Computed values

r2SCAN+rVV10 predicts that SiH3(NiPr2) adsorbed at the bare (111) facet of Cu2O (coverage 0.81 per nm², intact) (remark: at best metastable, as a reacted form is lower in r2SCAN+rVV10) has a shortest adsorbate–surface Si–Cu distance of 2.56 angstrom, a shortest adsorbate–surface H–Cu distance of 1.54 angstrom, a largest-magnitude change in Si-H bond length on adsorption (signed) of 0.114 angstrom and a largest-magnitude change in Si-N bond length on adsorption (signed) of -0.019 angstrom.